DFT results

Q: What does DFT-r2SCAN give for a neutral Cu vacancy (next to 7 Ag and 5 Cu) in intermetallic Ag6Cu5Al (space group No. 38) (36-atom cell, from the pure elements)?
A: The defect formation enthalpy ΔHf is 0.66 eV.

Q: What does r2SCAN+SOC give for a neutral H interstitial defect in intermetallic BaCaZnIn (space group No. 216) (32-atom cell, from the pure elements) (remark: doubtful: it includes the strain energy of another functional's geometry)?
A: The defect formation enthalpy ΔHf is -0.30 eV.

Task: estimate the OFR2 result for a neutral S vacancy in RbNaZnS2 (rubidium sodium zinc sulfide) (space group No. 15) (30-atom cell, from the pure elements) (remark: doubtful: it includes the strain energy of another functional's geometry).
Answer: defect formation enthalpy ΔHf 3.69 eV

Task: estimate the DFT-PBEsol result for a neutral Sr vacancy in intermetallic Sr2CaPt4Ga3 (space group No. 115) (30-atom cell, from the pure elements).
Answer: defect formation enthalpy ΔHf 2.87 eV

Task: estimate the DFT-r2SCAN result for a neutral Sb vacancy (next to 4 In) in In5Al2P4Sb3 (space group No. 8) (42-atom cell, from the pure elements).
Answer: defect formation enthalpy ΔHf 1.68 eV

Task: estimate the SevenNet-l3i5 (machine-learned potential) result for a neutral Pb vacancy (site 1 of 4) in Pb7Se6Te (space group R-3m) (42-atom cell, from the pure elements).
Answer: defect formation enthalpy ΔHf 1.17 eV

Q: What does DFT-PBEsol give for a neutral Sc vacancy (next to 3 As and 3 Te) in Sc6GeAs2Te3 (space group No. 2) (36-atom cell, from the pure elements)?
A: The defect formation enthalpy ΔHf is 2.54 eV.

Q: What does AM05 give for a neutral Co antisite on the Ru site (site 1 of 4) in intermetallic Ru7CoAl8 (space group No. 65) (32-atom cell, from the pure elements) (remark: doubtful: it includes the strain energy of another functional's geometry)?
A: The defect formation enthalpy ΔHf is 0.04 eV.